{"compound": "Co₃Pt₃Ni₂", "space_group": "Immm", "method": "DFT-PBEsol", "formation enthalpy [eV atom⁻¹]": -0.1}
{"compound": "La₄Lu₂IrTe₂", "space_group": "Amm2", "method": "DFT-PBEsol", "formation enthalpy [eV atom⁻¹]": -0.8}